crystal; space group; system; theory; remark; density of states within about 0.2 eV of the Fermi level [states/eV per atom]
purple plague (AuAl2); Fm-3m; (311) surface, 5.4 Å film; PBEsol+D3; doubtful; 0.431
CaPtAl; P6̄2m; (101̄0) slab, t_film = 11.8 Å; r2SCAN; doubtful; 0.445
Nb₄AgSnC₂; P6̄m2; (112̄0) slab, t_film = 4.8 Å; r2SCAN; -; 0.646
Hf2Au3; I4/mmm; (110) surface, 9.8 Å film; HISS; -; 0.290